Calculations on K3NaVBr6 (space group R-3m) with r2SCAN+U+rVV10 yield an ab-plane hole mass of 45 m_0.